Simulation summary

| crystal | symmetry | functional | r2SCAN high-frequency relative permittivity |
|---|---|---|---|
| Zn2GeS4 | No. 121 | r2SCAN | 5.45 |